Within DFT (PBEsol), Al₅Mn₂Sc [I4/mmm, No. 139] (+1.6% equibiaxial strain in (001)) is found to have a magnetization M of 0.00 μB/atom.